Simulation summary

compound & system & method & remark & energy gain on capture of a free O atom (positive if bound) without change of the charge state +1 [eV] & energy gain on capture of a free O atom (positive if bound) without change of the charge state 0 [eV] & binding energy relative to an isolated O atom with the Fermi level at the Ge valence band maximum (positive = bound) [eV] \\
\hline
Ge dangling bond (backed by two Ge and one O) with added O near the interface of GeO2 on Ge(001) & located in Ge, interface 1 at a distance of 0.8 Å & HSE06 & one site in one model; the site was built around H, so may be tight; a lower structure may be missing; the passivant also bonds to other atoms; includes a wider rearrangement of the stack; not checked against measurements & 4.99 & 4.65 & 4.95 \\